Q: What does HSE06 give for CsTlSiCl5Br (Imm2) (on the lattice of CsTlGeCl5Br)?
A: The average nearest-neighbor distance is 2.535 Å and the average nearest-neighbor distance at the 6-coordinate Si site is 2.252 Å.

Task: estimate the HSE06 result for Ti6Ga2C (P4/mmm).
Answer: lowest zone-centre optic mode frequency (negative when imaginary) 141.3 1/cm

Q: What does PBEsol give for KTlI2 (R3m) (on the lattice of RbTlI2)?
A: The lowest zone-centre optic mode frequency (negative when imaginary) is 36.54 1/cm, the one-third of the trace of the high-frequency dielectric tensor is 3.971, the mean long-wavelength refractive index is 1.993 and the optical anisotropy Δn (ne − no) is -0.028.

Task: estimate the HSE06 result for Ba2TaSnO6 (P4/mmm).
Answer: density of states within about 0.2 eV of the Fermi energy 0.076 states/eV per atom

Q: What does r²SCAN give for CaScZn4 (F-43m)?
A: The E_form is -0.3 eV atom⁻¹.

Task: estimate the r²SCAN+SOC result for Zr6Al2GaC3 (C2/m).
Answer: volume per atom 17 Å³/atom

Task: estimate the vdW-DF3-opt1 result for Cu3VS3Se (R3m).
Answer: E_form -0.6 eV atom⁻¹

Task: estimate the HSE06 result for SrCaO4 (P2/c).
Answer: calculated band gap 5.2 eV